Simulation summary

At the rev-vdW-DF2 level, the TS geometry for migration of atomic oxygen into the NiSi(010) surface terminated by both Ni and Si (b < a < c, 1.7 O/nm², between the shallow (≤ 2.15 Å) and deeper (2.15–4.3 Å) most stable sites) (remark: the saddle leads to a state with a displaced host atom) shows a largest atomic displacement in the host lattice of 1.60 Å and an elastic strain energy stored in the host lattice of 2.43 eV.
According to rev-vdW-DF2, the transition state for diffusion of F into the Si-terminated TaSi2(10-12) surface (the most weakly bound atom of an adsorbed layer of 9.8 F atoms/nm² (10 per cell), with the others left on the surface, between its most stable site on the surface and that up to 2.15 Å deep) (remark: the layer reconstructs the surface, and other reconstructions may be lower; the saddle leads to a state with another adatom moved) has a greatest distance moved by a host atom under the combined influence of the cell's F atoms of 1.33 Å and a substrate deformation energy per supercell caused by all its F atoms of 5.51 eV.
At the rev-vdW-DF2 level, the transition state for diffusion of F into the Ni-terminated δ-Ni2Si(100) surface (axes b < a < c, 1.9 F atoms/nm², between its most stable site on the surface and that up to 2.15 Å deep) (remark: the saddle leads to a state with a displaced host atom) shows a largest atomic displacement in the host lattice of 1.04 Å and an elastic strain energy stored in the host lattice of 1.79 eV.
According to rev-vdW-DF2, atomic nitrogen occupying a subsurface interstice of silicon/titanium-terminated TiSi(210) (axes b < c < a, the most weakly bound atom of an adsorbed layer of 5.1 N atoms/nm² (5 per cell), with the others left on the surface, most stable site 2.15 to 4.3 Å deep) has a greatest distance moved by a host atom under the combined influence of the cell's N atoms of 0.36 Å and a substrate deformation energy per supercell caused by all its N atoms of 1.87 eV.
According to rev-vdW-DF2, the transition-state structure for P diffusing into the Mo(111) slab (1.9 phosphorus atoms per square nanometre, between its most stable site on the surface and its most stable site 2.15 to 4.3 Å down) (remark: run without spin, though it may be magnetic; the saddle leads to a state with a displaced host atom) has a largest atomic displacement in the host lattice of 1.02 Å and an elastic strain energy stored in the host lattice of 4.38 eV.